Calculated properties

Compound; Case; Functional; Remark; 0 K thermochemical threshold energy [eV]
gas-phase ion-pair formation e⁻ + GeCl3(hfac) → GeCl3⁺ + hfac⁻ + e⁻; hfac: hexafluoroacetylacetonato; B2GP-PLYP-D3(BJ)//ωB97X-D3(BJ); not checked against measurements; 7.47
gas-phase dissociative ionization e⁻ + SeH(NEt2) → Se(NEt2) + H⁺ + 2 e⁻; -; r²SCAN-D4//ωB97X-D3(BJ); not checked against measurements; 16.20
gas-phase dissociative ionization e⁻ + Co(NH2)(chd) → Co(NH2) + chd⁺ + 2 e⁻; chd: 1,3-cyclohexadiene; CCSD(T)//ωB97X-D3(BJ); "not checked against measurements; a ground state's spin is unsure; spin-contaminated"; 10.44
gas-phase dissociative ionization e⁻ + V(NMe2)3 → V(NMe2)2 + NMe2⁺ (rearranged) + 2 e⁻; -; PBE0-D3(BJ)//ωB97X-D3(BJ); not checked against measurements; 8.86
gas-phase dissociative ionization e⁻ + Ti(MeCp)H3 → TiH3⁺ (rearranged) + MeCp + 2 e⁻; -; B2GP-PLYP-D3(BJ)//ωB97X-D3(BJ); not checked against measurements; 11.18
gas-phase dissociative electron attachment e⁻ + Hf(vinyl)(NMe2)3 → Hf(vinyl)(NMe2)2⁻ + NMe2; -; PBE0-D3(BJ)//ωB97X-D3(BJ); not checked against measurements; 3.94
gas-phase dissociative electron attachment e⁻ + GaMe2(NMe3) → GaMe(NMe3) + CH3⁻; -; CCSD(T)//ωB97X-D3(BJ); not checked against measurements; 1.66
the gas-phase dissociative ionization e⁻ + TiPh(OMe)3 → Ti(OMe)3 + Ph⁺ + 2 e⁻; -; B2GP-PLYP-D3(BJ)//ωB97X-D3(BJ); not checked against measurements; 11.22
gas-phase dissociative electron attachment e⁻ + MgCp2(OH2) → MgCp(OH2) + Cp⁻; -; B2GP-PLYP-D3(BJ)//ωB97X-D3(BJ); not checked against measurements; 1.58
the gas-phase dissociative ionization e⁻ + NbF5(NH3) → NbF5⁺ + NH3 + 2 e⁻; -; CCSD(T)//ωB97X-D3(BJ); not checked against measurements; 14.51
the gas-phase ion-pair formation e⁻ + SbCl2(OSiMe3) → SbCl(OSiMe3)⁺ + Cl⁻ + e⁻; -; CCSD(T)//ωB97X-D3(BJ); not checked against measurements; 7.42
gas-phase process WCl5·THF + e⁻ → WCl5⁻ + THF⁺ + e⁻; thf: tetrahydrofuran; ωB97M-V//ωB97X-D3(BJ); not checked against measurements; 6.74